HSE06-D3(BJ)//r²SCAN+rVV10 gives the reaction O-H* + SiH(NMe2)3 → O-SiH(NMe2)2* + HNMe2 (first ligand exchange) on hydroxylated wurtzite ZnO(10-10), with 3.0 terminal OH, 3.0 bridging OH and 3.0 H2O per nm² (1.34 nm² cell) (remark: r2SCAN+rVV10 missed its lab check on barriers; a higher saddle may lie on the way; a lower path may exist) an activation barrier (from the adsorbed state) of 0.59 eV and a transition-state energy (relative to the separated reactants) of -0.22 eV. r²SCAN+rVV10 gives a free-standing (-111) slab of monoclinic (P21/c) ZrO2 with 6 cation layers (clean surfaces, 2 Ga substituting for Zr and 1 O vacancy per 44 Å² cell, dopants in the subsurface (second) cation layer) (remark: not checked against measurements; the k-mesh can miss a band edge) an ionisation energy (face near the dopants) of 6.95 eV, an ionisation energy (far face) of 6.84 eV, an electron affinity (face near the dopants) of 3.04 eV, an electron affinity (far face) of 2.93 eV and a calculated band gap (counting any surface states) of 3.91 eV.